Calculated properties

| Crystal | Symmetry | System | Theory | Remark | Result |
|---|---|---|---|---|---|
| Tl | #194 | - | RPBE + Boltzmann transport with electron-phonon scattering | the same calculation in r2SCAN missed its lab check on Hall coefficients for a constant mean free path; the phonons aren't converged | ordinary RH at 295 K (H ∥ a, low-field limit, negative if electron-like) -1.33 ×10⁻¹⁰ m³/C; ordinary Hall resistivity per unit field ρH/B at 295 K for weak B along c (negative for electron-like conduction) -0.437 ×10⁻¹⁰ m³/C; ordinary Hall effect (OHE) coefficient averaged over orientations at 295 K (weak field, negative for electrons) -1.04 ×10⁻¹⁰ m³/C; μ_Hall (295 K, e-ph scattering only, from direction-averaged quantities) 3.9 cm2/V·s |
| ScPt2In | Fm-3m | r2SCAN structure | r2SCAN+SOC + Boltzmann transport with a constant relaxation time | the same calculation in r2SCAN missed its lab check on Hall coefficients for a constant mean free path; the lattice has imaginary phonons at 295 K in one or more functionals | low-field Hall coefficient R0 at T = 295 K 0.338 ×10⁻¹⁰ m³/C |
| A15 V3Sb | Pm-3n | r2SCAN structure | r2SCAN + Boltzmann transport with a constant mean free path | this method missed its lab check; the bands' parts of the mean Hall coefficient nearly cancel, so unequal scattering could change even its sign | low-field Hall coefficient R0 at T = 295 K 7.14 ×10⁻¹⁰ m³/C |
| monoclinic P₂W | - | structure optimized with r2SCAN, axes chosen so that a > c > b | r2SCAN + Boltzmann transport with a constant mean free path | this method missed its lab check; a component's sign depends on the scattering that is assumed; the bands' parts of the mean Hall coefficient nearly cancel, so unequal scattering could change even its sign; so anisotropic that a polycrystal's value can lie far from the mean | ordinary Hall effect (OHE) coefficient averaged over orientations at 295 K (weak field, negative for electrons) -3.56 ×10⁻¹⁰ m³/C |
| Al₂LiPd | #225 | structure optimized with r2SCAN | HSE06 + Boltzmann transport with a constant mean free path | the same calculation in r2SCAN missed its lab check | low-field Hall coefficient R0 at T = 295 K 2.31 ×10⁻¹⁰ m³/C |
| GeHfOs | #189 | structure optimized with r2SCAN | r2SCAN + Boltzmann transport with a constant mean free path | this method missed its lab check; a component's sign depends on the scattering that is assumed; so anisotropic that a polycrystal's value can lie far from the mean | ordinary RH at 295 K (H ∥ a, low-field limit, negative if electron-like) -1.28 ×10⁻¹⁰ m³/C; ordinary Hall resistivity per unit field ρH/B at 295 K for weak B along c (negative for electron-like conduction) -21.0 ×10⁻¹⁰ m³/C; ordinary Hall effect (OHE) coefficient averaged over orientations at 295 K (weak field, negative for electrons) -7.84 ×10⁻¹⁰ m³/C |
| B₆Ta₅ | #65 | DFT-r2SCAN optimised structure, a0 < c0 < b0 | LAK + Boltzmann transport with a constant mean free path | the same calculation in r2SCAN missed its lab check | ordinary RH at 295 K (H ∥ a, low-field limit, negative if electron-like) -5.28 ×10⁻¹⁰ m³/C; ordinary Hall coefficient R0 at 295 K in a weak field parallel to b (negative for electron-like carriers) -2.74 ×10⁻¹⁰ m³/C; ordinary Hall resistivity per unit field ρH/B at 295 K for weak B along c (negative for electron-like conduction) -0.579 ×10⁻¹⁰ m³/C; ordinary Hall effect (OHE) coefficient averaged over orientations at 295 K (weak field, negative for electrons) -2.87 ×10⁻¹⁰ m³/C |
| Hf5Rh2In4 | Pbam | r2SCAN structure, axes c < a < b | HSE06 + Boltzmann transport with a constant relaxation time | the same calculation in r2SCAN missed its lab check on Hall coefficients for a constant mean free path; the mean Hall coefficient's sign depends on the scattering that is assumed; may not be converged; so anisotropic that a polycrystal's value can lie far from the mean | ordinary RH at 295 K (H ∥ a, low-field limit, negative if electron-like) -0.377 ×10⁻¹⁰ m³/C; ordinary Hall coefficient R0 at 295 K in a weak field parallel to b (negative for electron-like carriers) -1.46 ×10⁻¹⁰ m³/C; ordinary Hall resistivity per unit field ρH/B at 295 K for weak B along c (negative for electron-like conduction) 17.4 ×10⁻¹⁰ m³/C; ordinary Hall effect (OHE) coefficient averaged over orientations at 295 K (weak field, negative for electrons) 5.18 ×10⁻¹⁰ m³/C |
| rock-salt PSn | #225 | - | r2SCAN + Boltzmann transport with electron-phonon scattering | this method missed its lab check on Hall coefficients for a constant mean free path | low-field Hall coefficient R0 at T = 295 K -2.34 ×10⁻¹⁰ m³/C; phonon-limited Hall mobility μH at 295 K 26 cm2/V·s |
| LiRuSn₄ | #140 | structure optimized with r2SCAN | PBEsol + Boltzmann transport with a constant relaxation time | the same calculation in r2SCAN missed its lab check on Hall coefficients for a constant mean free path; so anisotropic that a polycrystal's value can lie far from the mean | ordinary RH at 295 K (H ∥ a, low-field limit, negative if electron-like) 5.21 ×10⁻¹⁰ m³/C; ordinary Hall resistivity per unit field ρH/B at 295 K for weak B along c (negative for electron-like conduction) 13.8 ×10⁻¹⁰ m³/C; ordinary Hall effect (OHE) coefficient averaged over orientations at 295 K (weak field, negative for electrons) 8.08 ×10⁻¹⁰ m³/C |
| hcp Re | P63/mmc | - | PBEsol + Boltzmann transport with electron-phonon scattering | the same calculation in r2SCAN missed its lab check on Hall coefficients for a constant mean free path; the lattice has imaginary phonons at 295 K in one or more functionals | ordinary RH at 295 K (H ∥ a, low-field limit, negative if electron-like) 1.86 ×10⁻¹⁰ m³/C; ordinary Hall resistivity per unit field ρH/B at 295 K for weak B along c (negative for electron-like conduction) 2.28 ×10⁻¹⁰ m³/C; ordinary Hall effect (OHE) coefficient averaged over orientations at 295 K (weak field, negative for electrons) 2.00 ×10⁻¹⁰ m³/C; μ_Hall (295 K, e-ph scattering only, from direction-averaged quantities) 16 cm2/V·s |
| B2 AlRu | - | - | RPBE + Boltzmann transport with electron-phonon scattering | the same calculation in r2SCAN missed its lab check on Hall coefficients for a constant mean free path | low-field Hall coefficient R0 at T = 295 K 1.40 ×10⁻¹⁰ m³/C; phonon-limited Hall mobility μH at 295 K 19 cm2/V·s |
| B2 RhY | #221 | structure optimized with r2SCAN | LAK + Boltzmann transport with a constant relaxation time | the same calculation in r2SCAN missed its lab check on Hall coefficients for a constant mean free path; the mean Hall coefficient's sign depends on the scattering that is assumed | low-field Hall coefficient R0 at T = 295 K 2.12 ×10⁻¹⁰ m³/C |
| PdSiSr | #198 | structure optimized with r2SCAN | HSE06 + Boltzmann transport with a constant mean free path | the same calculation in r2SCAN missed its lab check | low-field Hall coefficient R0 at T = 295 K 11.7 ×10⁻¹⁰ m³/C |
| CaCu2Ge2 | I4/mmm | r2SCAN structure | HSE06 + Boltzmann transport with a constant relaxation time | the same calculation in r2SCAN missed its lab check on Hall coefficients for a constant mean free path | ordinary RH at 295 K (H ∥ a, low-field limit, negative if electron-like) 0.317 ×10⁻¹⁰ m³/C; ordinary Hall resistivity per unit field ρH/B at 295 K for weak B along c (negative for electron-like conduction) -0.390 ×10⁻¹⁰ m³/C; ordinary Hall effect (OHE) coefficient averaged over orientations at 295 K (weak field, negative for electrons) 0.081 ×10⁻¹⁰ m³/C |
| B2 LaZn | - | structure optimized with r2SCAN | PBEsol + Boltzmann transport with a constant mean free path | the same calculation in r2SCAN missed its lab check; the lattice has imaginary phonons at 295 K in one or more functionals | low-field Hall coefficient R0 at T = 295 K -0.991 ×10⁻¹⁰ m³/C |
| AlB2-type B₂Lu | - | structure optimized with r2SCAN | r2SCAN+SOC + Boltzmann transport with a constant mean free path | the same calculation in r2SCAN missed its lab check | ordinary RH at 295 K (H ∥ a, low-field limit, negative if electron-like) 0.403 ×10⁻¹⁰ m³/C; ordinary Hall resistivity per unit field ρH/B at 295 K for weak B along c (negative for electron-like conduction) -0.577 ×10⁻¹⁰ m³/C; ordinary Hall effect (OHE) coefficient averaged over orientations at 295 K (weak field, negative for electrons) 0.076 ×10⁻¹⁰ m³/C |
| LuRhSn | #189 | structure optimized with r2SCAN | HSE06 + Boltzmann transport with a constant relaxation time | the same calculation in r2SCAN missed its lab check on Hall coefficients for a constant mean free path | ordinary RH at 295 K (H ∥ a, low-field limit, negative if electron-like) 2.35 ×10⁻¹⁰ m³/C; ordinary Hall resistivity per unit field ρH/B at 295 K for weak B along c (negative for electron-like conduction) 9.27 ×10⁻¹⁰ m³/C; ordinary Hall effect (OHE) coefficient averaged over orientations at 295 K (weak field, negative for electrons) 4.66 ×10⁻¹⁰ m³/C |
| B₂La₅N₆ | #12 | structure optimized with r2SCAN, axes chosen so that a > c > b | PBEsol + Boltzmann transport with a constant relaxation time | the same calculation in r2SCAN missed its lab check on Hall coefficients for a constant mean free path; so anisotropic that a polycrystal's value can lie far from the mean | ordinary Hall effect (OHE) coefficient averaged over orientations at 295 K (weak field, negative for electrons) -22.2 ×10⁻¹⁰ m³/C |
| Pt₂ScSi | #63 | DFT-r2SCAN optimised structure, a0 < c0 < b0 | HSE06 + Boltzmann transport with a constant mean free path | the same calculation in r2SCAN missed its lab check; a component's sign depends on the scattering that is assumed; so anisotropic that a polycrystal's value can lie far from the mean | ordinary RH at 295 K (H ∥ a, low-field limit, negative if electron-like) -2.56 ×10⁻¹⁰ m³/C; ordinary Hall coefficient R0 at 295 K in a weak field parallel to b (negative for electron-like carriers) 1.50 ×10⁻¹⁰ m³/C; ordinary Hall resistivity per unit field ρH/B at 295 K for weak B along c (negative for electron-like conduction) 2.68 ×10⁻¹⁰ m³/C; ordinary Hall effect (OHE) coefficient averaged over orientations at 295 K (weak field, negative for electrons) 0.541 ×10⁻¹⁰ m³/C |
| Au₄KSn₆ | #70 | r2SCAN-relaxed structure, a < b < c | PBEsol + Boltzmann transport with a constant relaxation time | the same calculation in r2SCAN missed its lab check on Hall coefficients for a constant mean free path; so anisotropic that a polycrystal's value can lie far from the mean | ordinary RH at 295 K (H ∥ a, low-field limit, negative if electron-like) 6.29 ×10⁻¹⁰ m³/C; ordinary Hall coefficient R0 at 295 K in a weak field parallel to b (negative for electron-like carriers) 10.7 ×10⁻¹⁰ m³/C; ordinary Hall resistivity per unit field ρH/B at 295 K for weak B along c (negative for electron-like conduction) 2.79 ×10⁻¹⁰ m³/C; ordinary Hall effect (OHE) coefficient averaged over orientations at 295 K (weak field, negative for electrons) 6.59 ×10⁻¹⁰ m³/C |
| PPtSc | #62 | structure optimized with r2SCAN, axes chosen so that c > a > b | HSE06 + Boltzmann transport with a constant relaxation time | the same calculation in r2SCAN missed its lab check on Hall coefficients for a constant mean free path; its Fermi surface is small, so slight doping could change this greatly | ordinary RH at 295 K (H ∥ a, low-field limit, negative if electron-like) 61.5 ×10⁻¹⁰ m³/C; ordinary Hall coefficient R0 at 295 K in a weak field parallel to b (negative for electron-like carriers) 21.1 ×10⁻¹⁰ m³/C; ordinary Hall resistivity per unit field ρH/B at 295 K for weak B along c (negative for electron-like conduction) -90.0 ×10⁻¹⁰ m³/C; ordinary Hall effect (OHE) coefficient averaged over orientations at 295 K (weak field, negative for electrons) -2.44 ×10⁻¹⁰ m³/C |
| LaPdTl | #189 | structure optimized with r2SCAN | HSE06 + Boltzmann transport with a constant relaxation time | the same calculation in r2SCAN missed its lab check on Hall coefficients for a constant mean free path; so anisotropic that a polycrystal's value can lie far from the mean | ordinary RH at 295 K (H ∥ a, low-field limit, negative if electron-like) 3.00 ×10⁻¹⁰ m³/C; ordinary Hall resistivity per unit field ρH/B at 295 K for weak B along c (negative for electron-like conduction) 8.71 ×10⁻¹⁰ m³/C; ordinary Hall effect (OHE) coefficient averaged over orientations at 295 K (weak field, negative for electrons) 4.90 ×10⁻¹⁰ m³/C |
| L12 HfRh₃ | - | structure optimized with r2SCAN | LAK + Boltzmann transport with a constant mean free path | the same calculation in r2SCAN missed its lab check | low-field Hall coefficient R0 at T = 295 K 1.33 ×10⁻¹⁰ m³/C |
| Ge₃LuNi | #65 | at the r2SCAN equilibrium geometry, lattice constants ordered c < a < b | r2SCAN+SOC + Boltzmann transport with a constant relaxation time | the same calculation in r2SCAN missed its lab check on Hall coefficients for a constant mean free path; a component's sign depends on the scattering that is assumed; so anisotropic that a polycrystal's value can lie far from the mean | ordinary RH at 295 K (H ∥ a, low-field limit, negative if electron-like) 1.36 ×10⁻¹⁰ m³/C; ordinary Hall coefficient R0 at 295 K in a weak field parallel to b (negative for electron-like carriers) 2.43 ×10⁻¹⁰ m³/C; ordinary Hall resistivity per unit field ρH/B at 295 K for weak B along c (negative for electron-like conduction) 1.59 ×10⁻¹⁰ m³/C; ordinary Hall effect (OHE) coefficient averaged over orientations at 295 K (weak field, negative for electrons) 1.79 ×10⁻¹⁰ m³/C |
| Al₂NNb₃ | #213 | structure optimized with r2SCAN | PBEsol + Boltzmann transport with a constant relaxation time | the same calculation in r2SCAN missed its lab check on Hall coefficients for a constant mean free path | low-field Hall coefficient R0 at T = 295 K -3.01 ×10⁻¹⁰ m³/C |
| In₉KNi₂ | #191 | structure optimized with r2SCAN | r2SCAN + Boltzmann transport with a constant mean free path | this method missed its lab check; a component's sign depends on the scattering that is assumed; the bands' parts of the mean Hall coefficient nearly cancel, so unequal scattering could change even its sign | ordinary RH at 295 K (H ∥ a, low-field limit, negative if electron-like) 1.33 ×10⁻¹⁰ m³/C; ordinary Hall resistivity per unit field ρH/B at 295 K for weak B along c (negative for electron-like conduction) -0.732 ×10⁻¹⁰ m³/C; ordinary Hall effect (OHE) coefficient averaged over orientations at 295 K (weak field, negative for electrons) 0.642 ×10⁻¹⁰ m³/C |
| RbAu3Ga2 | Pnma | r2SCAN structure, axes b < c < a | LAK + Boltzmann transport with a constant relaxation time | the same calculation in r2SCAN missed its lab check on Hall coefficients for a constant mean free path; so anisotropic that a polycrystal's value can lie far from the mean | ordinary RH at 295 K (H ∥ a, low-field limit, negative if electron-like) -10.9 ×10⁻¹⁰ m³/C; ordinary Hall coefficient R0 at 295 K in a weak field parallel to b (negative for electron-like carriers) 19.5 ×10⁻¹⁰ m³/C; ordinary Hall resistivity per unit field ρH/B at 295 K for weak B along c (negative for electron-like conduction) 7.46 ×10⁻¹⁰ m³/C; ordinary Hall effect (OHE) coefficient averaged over orientations at 295 K (weak field, negative for electrons) 5.37 ×10⁻¹⁰ m³/C |
| Cu₄Ge₄Sc₃ | #71 | r2SCAN-relaxed structure, a < b < c | r2SCAN+SOC + Boltzmann transport with a constant relaxation time | the same calculation in r2SCAN missed its lab check on Hall coefficients for a constant mean free path; a component's sign depends on the scattering that is assumed; so anisotropic that a polycrystal's value can lie far from the mean | ordinary RH at 295 K (H ∥ a, low-field limit, negative if electron-like) 5.92 ×10⁻¹⁰ m³/C; ordinary Hall coefficient R0 at 295 K in a weak field parallel to b (negative for electron-like carriers) -2.05 ×10⁻¹⁰ m³/C; ordinary Hall resistivity per unit field ρH/B at 295 K for weak B along c (negative for electron-like conduction) 10.2 ×10⁻¹⁰ m³/C; ordinary Hall effect (OHE) coefficient averaged over orientations at 295 K (weak field, negative for electrons) 4.71 ×10⁻¹⁰ m³/C |
| GaLi₂ | #63 | at the r2SCAN equilibrium geometry, lattice constants ordered c < a < b | PBEsol + Boltzmann transport with a constant mean free path | the same calculation in r2SCAN missed its lab check; a component's sign depends on the scattering that is assumed | ordinary RH at 295 K (H ∥ a, low-field limit, negative if electron-like) 3.14 ×10⁻¹⁰ m³/C; ordinary Hall coefficient R0 at 295 K in a weak field parallel to b (negative for electron-like carriers) 1.78 ×10⁻¹⁰ m³/C; ordinary Hall resistivity per unit field ρH/B at 295 K for weak B along c (negative for electron-like conduction) -0.435 ×10⁻¹⁰ m³/C; ordinary Hall effect (OHE) coefficient averaged over orientations at 295 K (weak field, negative for electrons) 1.50 ×10⁻¹⁰ m³/C |
| Zr5Sn3C | P63/mcm | r2SCAN structure | r2SCAN + Boltzmann transport with a constant mean free path | this method missed its lab check; so anisotropic that a polycrystal's value can lie far from the mean | ordinary RH at 295 K (H ∥ a, low-field limit, negative if electron-like) -2.08 ×10⁻¹⁰ m³/C; ordinary Hall resistivity per unit field ρH/B at 295 K for weak B along c (negative for electron-like conduction) -8.36 ×10⁻¹⁰ m³/C; ordinary Hall effect (OHE) coefficient averaged over orientations at 295 K (weak field, negative for electrons) -4.18 ×10⁻¹⁰ m³/C |
| In₂LiRh | #225 | structure optimized with r2SCAN | r2SCAN + Boltzmann transport with a constant mean free path | this method missed its lab check | low-field Hall coefficient R0 at T = 295 K 0.779 ×10⁻¹⁰ m³/C |